Computed values

In2O3 (Pbcn), +1.5% biaxial strain in the (010) plane by DFT-r2SCAN -> ΔE vs. the undeformed cell 5.012 meV per atom, mean in-plane normal stress in the tension-positive convention 4.252 GPa
Ca4AsSbO (I4mm, no. 107), (100)-plane biaxial strain: +1.6% by DFT-r2SCAN -> ΔE vs. the undeformed cell 4.375 meV per atom, mean in-plane normal stress in the tension-positive convention 1.743 GPa
In3GaTe2SeS (Cm, no. 8), +2.25% shear deformation between [001] and [010] by r²SCAN+D3(BJ) -> ΔE vs. the undeformed cell 1.166 meV per atom, shearing stress 0.528 GPa
HfSeH2 (R-3m), -3% biaxial strain in the (0001) plane by MACE-MPA-0+D3(BJ) (machine-learned potential) -> ΔE vs. the undeformed cell 20.54 meV per atom, mean in-plane normal stress in the tension-positive convention -9.223 GPa
AlB2P2As (I-4m2, no. 119), (001)-plane biaxial strain: -1% by SevenNet-l3i5 (machine-learned potential) -> ΔE vs. the undeformed cell 1.872 meV per atom, mean in-plane normal stress in the tension-positive convention -2.039 GPa
alpha-HgS, +2.25% shear deformation between [0001] and [1-100] by r²SCAN+D3(BJ) -> ΔE vs. the undeformed cell 0.727 meV per atom, shearing stress 0.434 GPa
cubic perovskite BaMoO3 (Pm-3m), -0.5% uniaxial strain along [001] by PET-OMat-S (machine-learned potential) -> ΔE vs. the undeformed cell 0.073 meV per atom, longitudinal stress in uniaxial tension (+) or compression (−) -0.544 GPa
MoSi2-type Au2Al, (110)-plane biaxial strain: +1% by PET-OMAD-S (machine-learned potential) -> ΔE vs. the undeformed cell 1.313 meV per atom, mean in-plane normal stress in the tension-positive convention 1.274 GPa
TiSi3C4 (P3m1, no. 156), +2.4% strain applied along the [0001] axis by MS-B86bl -> ΔE vs. the undeformed cell 8.310 meV per atom, longitudinal stress in uniaxial tension (+) or compression (−) 9.999 GPa
MgO2 (Pa-3), -1.5% biaxial strain in the (001) plane by DFT-PBEsol -> ΔE vs. the undeformed cell 4.361 meV per atom, mean in-plane normal stress in the tension-positive convention -4.642 GPa
LiVF6 (C2/m, no. 12), +2.4% strain applied along the [001] axis by DFT-r2SCAN -> ΔE vs. the undeformed cell 0.656 meV per atom
Ba2Rh2Zn (R-3m, no. 166), (0001)-plane biaxial strain: -2.4% by DFT-r2SCAN (remark: doubtful: two programs disagree under PBEsol) -> ΔE vs. the undeformed cell 20.63 meV per atom
Cu2ZnSnSe4 (I-42m), -2.4% uniaxial strain along [110], other dimensions held by PBEsol+U -> ΔE vs. the undeformed cell 4.455 meV per atom, longitudinal stress in uniaxial tension (+) or compression (−) -2.659 GPa
AgGaGeSe4 (I-4, no. 82), +1.2% strain applied along the [100] axis by PET-OMat-S (machine-learned potential) -> ΔE vs. the undeformed cell 0.379 meV per atom, longitudinal stress in uniaxial tension (+) or compression (−) 0.365 GPa
SiC (Cmmm, no. 65), +1.6% equibiaxial strain in (001), other strain components zero by HSE06+D3(BJ) -> ΔE vs. the undeformed cell 6.924 meV per atom, mean in-plane normal stress in the tension-positive convention 4.856 GPa
TiV4W (F-43m), +1% biaxial strain in the (001) plane by SevenNet-l3i5 (machine-learned potential) -> ΔE vs. the undeformed cell 1.881 meV per atom, mean in-plane normal stress in the tension-positive convention 2.023 GPa